When Hg2CuTi-type Ti₂FeGa (uniaxially strained by +2.4% along [111]) is calculated with TM, the density of states within about 0.2 eV of the Fermi level is 1.656 states/eV per atom, the mean Fermi velocity is 1.439 10⁵ m/s, the energy relative to the unstrained cell is 3.467 meV/atom and the uniaxial stress, positive in tension is 3.120 GPa.
We ran TM on KCrOsO₆ (P312, no. 149) and found that its density of states within about 0.2 eV of the Fermi level is 0.429 states/eV per atom, its spin polarisation near the Fermi level is 48.94 % and its largest spin moment on one atom is 2.190 μB.
We ran optPBE-vdW on PtNi₂Ge₄ (R-3m, no. 166) (+2.4% (0001) biaxial strain) and found that its density of states within about 0.2 eV of the Fermi level is 0.386 states/eV per atom, its energy relative to the unstrained cell is 11.60 meV/atom and its mean in-plane stress, positive in tension is 4.753 GPa.
When δ-Pd₂Al₃ (uniaxially strained by -1% along [1-100]) is calculated with TM, the density of states within about 0.2 eV of the Fermi level is 0.239 states/eV per atom.
We ran HSE06 on Ni₄InSn₂Sb (Pmm2, no. 25) and found that its density of states within about 0.2 eV of the Fermi level is 0.370 states/eV per atom.
We ran r2SCAN+rVV10 on Ni5AlSe2 (I4/mmm) and found that its density of states within about 0.2 eV of the Fermi level is 0.520 states/eV per atom.
When Cs₂RhI₅ (P4/mmm, no. 123) is calculated with revTPSS (remark: doubtful), the density of states within about 0.2 eV of the Fermi level is 1.204 states/eV per atom.
When TmMn2Sn2 (I4/mmm) (on the lattice of TmMn2Ge2) is calculated with PBEsol+U+SOC, the density of states within about 0.2 eV of the Fermi level is 0.992 states/eV per atom, the largest spin moment on one atom is 1.970 μB and the largest orbital moment on one atom, in size is 2.154 μB.
When EuGe2-type BaSi₂ (uniaxially strained by +0.8% along [11-20]) is calculated with r2SCAN, the density of states within about 0.2 eV of the Fermi level is 0.287 states/eV per atom, the mean Fermi velocity is 5.726 10⁵ m/s, the energy relative to the unstrained cell is 0.384 meV/atom and the uniaxial stress, positive in tension is 0.697 GPa.
We ran WC on RuMn₂Al₃ (P4/mmm, no. 123) and found that its density of states within about 0.2 eV of the Fermi level is 0.719 states/eV per atom, its spin polarisation near the Fermi level is -63.50 %, its largest spin moment on one atom is 1.977 μB, its magnetocrystalline anisotropy (positive for an easy axis) is 0.057 meV/atom, its magnetocrystalline anisotropy per volume (positive for an easy axis) is 0.708 MJ/m³ and its orbital moment of the most magnetic element is 0.060 μB.
We ran r2SCAN on B2 FeSi (+1.5% equibiaxial strain in (111), other strain components zero) (remark: doubtful: the k-mesh, or the interpolation on it, may be too coarse) and found that its density of states within about 0.2 eV of the Fermi level is 0.258 states/eV per atom and its mean Fermi velocity is 1.564 10⁵ m/s.
We ran PBEsol on Ag₅Zn₃ (Amm2, no. 38) and found that its density of states within about 0.2 eV of the Fermi level is 0.270 states/eV per atom.
We ran mBEEF on InBi (P4/nmm, no. 129) (+2.4% (110) biaxial strain) (remark: doubtful: the k-mesh, or the interpolation on it, may be too coarse) and found that its density of states within about 0.2 eV of the Fermi level is 0.238 states/eV per atom and its mean Fermi velocity is 5.863 10⁵ m/s.
When Ba₄AsS₃ (Pm-3m, no. 221) (+2.4% (111) biaxial strain) is calculated with PBEsol, the density of states within about 0.2 eV of the Fermi level is 0.530 states/eV per atom, the energy relative to the unstrained cell is 6.913 meV/atom and the mean in-plane stress, positive in tension is 1.414 GPa.
We ran LDA on Ru₂RhAgAl₆ (Amm2, no. 38) and found that its density of states within about 0.2 eV of the Fermi level is 0.307 states/eV per atom.
We ran r2SCAN+D3(BJ) on Au3TeSe3Br (R3m) (on the lattice of Ag3TeSe3Br) (remark: doubtful: the cell's symmetry or starting geometry may have kept it from a lower structure) and found that its density of states within about 0.2 eV of the Fermi level is 0.076 states/eV per atom.